* InLu2Si2 in Immm, No. 71: HSE06 (remark: doubtful: it includes the strain energy of another functional's geometry) formation energy from the elements -0.63 eV per atom
* BaSr2GaO4F in I4/mcm: PBEsol+D3(BJ) (remark: doubtful: it includes the strain energy of another functional's geometry) formation energy from the elements -3.10 eV per atom
* In7Te in Fm-3m, No. 225: LDA (remark: doubtful: it includes the strain energy of another functional's geometry) formation energy from the elements 0.00 eV per atom
* FeLaO6SnSr in Pc, No. 7: PBEsol (remark: not the ground state) formation energy from the elements -2.35 eV per atom
* YScAu2Si2 in P3m1: r2SCAN formation energy from the elements -0.86 eV per atom
* Br6CdTi in R-3, No. 148: vdW-DF-cx formation energy from the elements -1.26 eV per atom
* B6Lu2Mg in P63/mmc, No. 194: r2SCAN formation energy from the elements -0.55 eV per atom
* CsKCa2Sb2 in P4mm: RPA@r2SCAN formation energy from the elements -0.94 eV per atom